Calculations on BaPr2ZnS5 [I4/mcm, No. 140] with r²SCAN yield a 11 component of the elastic stiffness tensor in Voigt notation of 106 GPa, a 12 component of the elastic stiffness tensor in Voigt notation of 47.2 GPa, a 13 component of the elastic stiffness tensor in Voigt notation of 41.0 GPa, a 33 component of the elastic stiffness tensor in Voigt notation of 121 GPa, a 44 component of the elastic stiffness tensor in Voigt notation of 36.9 GPa and a 66 component of the elastic stiffness tensor in Voigt notation of 41.1 GPa.
Calculations on CaMn4O8 [R-3m, No. 166] with r2SCAN+U yield an interband imaginary permittivity ε″ at 3 eV of 4.8 and an interband imaginary permittivity ε″ at 5 eV of 5.1.
With r²SCAN, we obtain for ZrRu4Ga3 [R-3m, No. 166] a real permittivity ε′ at 633 nm of 9.7 and an absorptive part ε_2 of the complex permittivity for 633 nm light of 17.
Calculations on Bi3Ga5O12 [Ia-3d, No. 230] with r²SCAN yield an absolute value of eQV_zz/h at the oxygen nucleus of 3.21 MHz and a max. NQR freq. (O) of 0.928 MHz.